## cubic strontium titanium oxide, Ca$_\text{Sr}$ defect, 1-in-8 replacement
HSE06 hybrid DFT results
theoretical max. energy gap near E$_F$: 3.304 eV
theoretical HOMO-LUMO energy gap ΔE$_{HL}$: 3.304 eV
expt.: undoped SrTiO3 (perovskite, Pm-3m): band gap = 3.25 eV (indirect)

## BiNa$_3$O$_4$ in #13
HSE06+D3(BJ) results
theoretical HOMO-LUMO energy gap ΔE$_{HL}$: 2.544 eV

## AlGaN$_2$ (11$\bar{2}$0) in #156, 7.9 Å slab
PBE+D3 results
valence band maximum below the vacuum level: 5.68 eV

## Mg3RuC4 in Immm, (100) surface, 6.8 Å film
DFT (PBEsol) results
E$_{surf}$: 1.30 J m⁻²

## NbS$_2$ (niobium disulphide) in #194, Ta$_\text{Nb}$ defect, 1-in-8 replacement
GFN1-xTB (tight binding) results
remark: doubtful: the cells may differ in a second way, such as a distortion that only some of them made, so their differences needn't come from the stated change
DOS within ~0.4 eV of E$_F$: 0.928 states/eV per atom

## InScYN$_3$, slab model of the (010) surface, thickness ≈ 7 Å, indices referred to the ordered cell, Al substituted for the outermost Y
SCAN results
valence band maximum below the vacuum level: 4.87 eV

## hexagonal lanthanum(III) oxide (0001) in #164, 18.5 Å slab
SevenNet-0 (machine-learned potential) results
E$_{surf}$: 0.67 J m⁻²

## Bi4TeSe in P-3m1, Br substituting for Te, 16.7% Br
DFT (PBEsol) results
lattice constant a: 4.276 Å
c: 24.24 Å
mean distance between the dopant and its 6 nearest neighbours: 3.376 Å
per-atom volume change ΔV/V$_0$: 1.000 %

## beta-bismuth fluoride (010), 3.6 Å slab
DFT (PBEsol) results
valence band maximum below the vacuum level: 8.22 eV

## AlInO$_3$ in #12, neutral Al$_\text{In}$ defect, 30-atom simulation cell, with respect to the elemental phases
PET-OMat-S (machine-learned potential) results
defect formation enthalpy ΔH$_f$: -3.02 eV

## Al$_2$InN$_3$ in #186, O$_\text{N}$ defect (next to 1 Al and 3 In), 1-in-18 replacement
DFT (PBE) results
remark: doubtful: it includes the strain energy of another functional's geometry
substitution energy E$_{sub}$: -1.81 eV

## CdLi$_6$Br$_8$ in #225
r2SCAN+D3(BJ) results
⟨ε$_∞$⟩: 3.412